Calculated properties

According to GGA-PBEsol, the Ag₂InSn (010) surface (No. 11) (9.8 Å film) has a mean nearest-neighbor separation of 2.865 Å, a slab thickness d between the centres of the outermost atoms of 7.839 Å and a shortest interatomic distance d_min of 2.815 Å.
According to rVV10, an ultrathin sheet of ordered FeS₀.₅Se₀.₅ (No. 11) (1 layer) (remark: doubtful) has a mean nearest-neighbor separation of 2.207 Å, a separation of the outermost nuclei along the surface normal of 2.869 Å, an a of 3.649 Å and a lattice parameter b of 7.286 Å.
At the GGA-PBEsol level, the rhombohedral V₂O₃ (0001) surface (9.5 Å film) shows a mean nearest-neighbor separation of 1.877 Å, a slab thickness d between the centres of the outermost atoms of 8.292 Å and a shortest interatomic distance d_min of 1.768 Å.
According to GGA-PBE, a sheet of Cr2Si2Te5S has a mean nearest-neighbor separation of 2.433 Å, a separation of the outermost nuclei along the surface normal of 3.566 Å, an a of 6.651 Å, a lattice parameter b of 11.62 Å, an average distance from Te to its 3 nearest neighbors of 2.707 Å and an average distance from S to its 3 nearest neighbors of 2.380 Å.